Computed values

Calculations on Sc3MnC4 in Immm with DFT (r2SCAN) yield a K0 of 167 GPa.
With DFT (r2SCAN), we obtain for CrPd8 in I4/mmm a shear modulus μ of 46.0 GPa, a Young's modulus of 127 GPa, a Poisson's ratio ν of 0.38, a calculated density of 11.3 g/cc, a bulk modulus of elasticity of 178 GPa and a universal anisotropy of 1.2.
With r2SCAN+U+rVV10, we obtain for VI2 in R-3m a magnitude of the spin contribution to the vanadium magnetic moment in the presence of SOC of 2.70 Bohr magnetons.
With r2SCAN+rVV10, we obtain for C16H22Fe3N2O20P4 in P-1 a magnetic polarization J of 0.066 T and a P(EF) of 2 %.
Calculations on Sr4Zn3Al in Pmm2 with DFT (r2SCAN) yield a magnetic polarization J of 0.034 T and a P(EF) of -1 %.
Calculations on Y2AgZn2 in C2/m with DFT (r2SCAN) yield a single-crystal elastic constant C46 of 6.8 GPa.
Calculations on Ag8Au3 in C2/m with DFT (r2SCAN) yield a wavelength of the reflectance dip of 410 nm and a dip reflectivity R_dip of 29 %.
Calculations on Cs2K3TlBr6 in C2/m with r2SCAN+rVV10 yield an electric field gradient Vzz at Cs of -3.51 ×10²¹ V/m², an asymmetry parameter η of the Cs EFG tensor of 0.49, a size of the Cs NMR quadrupolar coupling CQ of 0.291 MHz, a highest Cs NQR frequency of 0.061 MHz, an electric field gradient Vzz at Tl of -2.51 ×10²¹ V/m² and an asymmetry parameter η of the Tl EFG tensor of 0.67.